Q: What does PBEsol give for a Ba2UCuO6(100) slab (I4/m, no. 87) (5.7 Å thick film)?
A: The magnetic moment is 0.10 μ_B/atom.

Task: estimate the HSE06 result for a neutral Si-on-Ag antisite (SiAg) (site 2 of 4) in CaAg4Al8Si (P4mm, no. 99) (28-atom supercell).
Answer: density of states within about 0.4 eV of the Fermi energy 0.240 states/eV per atom

Q: What does rVV10 give for HfZrTaS6 (P312, no. 149)?
A: The elastic stiffness constant C33 is 48.70 GPa, the elastic stiffness constant C44 is 11.90 GPa and the Hill-averaged Poisson ratio is 0.235.

Task: estimate the rev-vdW-DF2 result for Nb3Si2 (P4/mbm, no. 127).
Answer: density of states within about 0.4 eV of the Fermi energy 0.601 states/eV per atom

Q: What does PBEsol give for the (010) surface of InGa3N2As2 (Cm) (5.4 Å film)?
A: The ionization energy is 4.94 eV.

Task: estimate the PBEsol result for the (11-20) surface of Be6NiZn (R-3m) (5.5 Å film).
Answer: surface energy per unit area 1.87 J/m2

Task: estimate the HSE06 result for the (11-20) surface of Ga3AlN4 (R3m) (7.9 Å film).
Answer: EA 3.40 eV

Task: estimate the PBE0 result for a neutral S vacancy (VS) (site 3 of 3) in Zn6S5Se (C2, no. 5) (36-atom supercell).
Answer: calculated widest gap in the density of states around EF 3.395 eV and calculated energy of the lowest unoccupied state relative to the highest occupied state 3.395 eV

Q: What does r²SCAN+SOC give for a neutral C vacancy (VC) in TiW4CN4 (Amm2, no. 38) (50-atom supercell)?
A: The density of states within about 0.4 eV of the Fermi energy is 0.380 states/eV per atom.

Q: What does B3LYP give for As substituting for P (site 6 of 6) in InGa2P3 (Pm) (1 in 12)?
A: The calculated widest gap in the density of states around EF is 2.041 eV and the calculated energy of the lowest unoccupied state relative to the highest occupied state is 2.041 eV.

Task: estimate the r²SCAN+SOC result for a neutral Al vacancy (VAl) in ScAlGe (P4/nmm, no. 129) (24-atom supercell).
Answer: density of states within about 0.4 eV of the Fermi energy 0.487 states/eV per atom

Task: estimate the r²SCAN result for Li at the Mg position (LiMg) (9-fold site) in Mg4La3Sc (P4/mmm, no. 123) (25% Li substitution).
Answer: lattice parameter a 3.859 angstrom, lattice constant c 15.51 angstrom, average of the 9 shortest interatomic distances from the doping site 3.269 angstrom and volumetric strain based on volume per atom -1.386 %

Task: estimate the r²SCAN result for a (100) film of ZrIrSi (about 13 Å thick, with Ge for the outermost Si).
Answer: density of states within about 0.2 eV of the Fermi energy 0.615 states/eV per atom

Q: What does HSE06+D3(BJ) give for CuAgCl8 (C2, no. 5)?
A: The calculated E_gap is 0.00 eV.

Q: What does PET-OMat-S (machine-learned potential) give for a TiTaNb2C3(11-20) slab (R3m, no. 160) (7.8 Å thick film)?
A: The surface energy per unit area is 3.02 J/m2.

Task: estimate the PBEsol result for a HfRuNiSi2(100) slab (I-4m2, no. 119) (7.6 Å thick film).
Answer: density of states within about 0.2 eV of the Fermi energy 0.699 states/eV per atom